First-principles data

| Formula | Case | Functional | Remark | Result |
|---|---|---|---|---|
| α-cristobalite SiO2(101) at a surface fluorine coverage of 4.9 nm⁻² | C atom (bonded to H, O and 2 C) of intact adsorbed AlMe2(OiPr), surface coverage 0.61 nm⁻² | r²SCAN+rVV10 | - | bonded C–H distance 1.09 Å; bonded C–O distance 1.49 Å; C-C bond distance 1.51 Å; z − z(top heavy atom of the adsorbate-free surface) 1.5 Å |
| HfO2(001) (monoclinic, clean surface) | C atom (bonded to 3 H and C; one of 2 alike) of intact adsorbed Ru(EtCp)2, surface coverage 0.95 nm⁻² | r²SCAN+rVV10 | the surface is metastable, as it has a lower form; partly dissociated, with a bond stretched by over 18%; a bond of the surface opens | bonded C–H distance 1.09 Å; C-C bond distance 1.53 Å; z − z(top heavy atom of the adsorbate-free surface) 3.1 Å |